First-principles data

[r²SCAN] EuMoO4 (I41/a): average volume per atom = 13.9 Å3/atom
[r²SCAN+D4] rhombohedral PtRhTe₃ (R-3m, no. 166): average volume per atom = 23.8 Å3/atom